First-principles data

compound & symmetry & system & method & remark & result \\
\hline
single Cr adatom on the Ti(0001) surface & - & - & PBEsol & the program warned about an electronic state & nearest-neighbour distance to Ti at the saddle point for the most facile hop 2.42 Å; perpendicular height at the transition state for the most favourable hop, referenced to the clean surface's highest atom 1.86 Å; magnitude of the Hirshfeld atomic spin population N↑ − N↓ of the adatom at the easiest hop's saddle point 3.54 μ_B \\
luzonite Ga3AlAs4 & P-43m & Ta on Al's site, an ordered alloy & DD-RSH-CAM & - & minimum stable charge state 0.00 e \\